First-principles data

With RPBE ΔSCF on r²SCAN+rVV10 geometries, we obtain for a surface Co atom (bonded to 9 Co, and to C of the adsorbate; 0.1 Å above the adsorbate-free surface's top heavy atom; one of 3 alike) beside the adsorbed product of the step InMe3 → InMe2* + Me* on bare Co(0001) (coverage 1.19 per nm²) (remark: its lab check passed, but had no case like this; its calibration, in a metal, may not carry over; the product may have lower forms; about the mean of a spin-split line) a Co 2p3/2 core-level binding energy (CLBE, Fermi-level reference, aligned to one measured peak) of 778.17 eV. With RPBE ΔSCF on r²SCAN+rVV10 geometries, we obtain for a Co atom (in C11H10Co2O5; bonded to 5 C, and to Cu of the surface) of the adsorbed product of the step CCTBA → CO* + C11H10Co2O5* (CCTBA dissociates at its Co-C bond) on adsorbate-free Cu(111) (adsorbate coverage of 1.14 per nm²) (remark: its lab check passed, but had no case like this; its calibration, in a metal, may not carry over; the product may have lower forms; less sure for a transition metal in a compound) a Co 2p3/2 core-level binding energy (CLBE, Fermi-level reference, aligned to one measured peak) of 779.58 eV.